First-principles data

## orthorhombic Zn2GeAs4 in Pnma
r2SCAN results
formation enthalpy: -0.17 eV atom⁻¹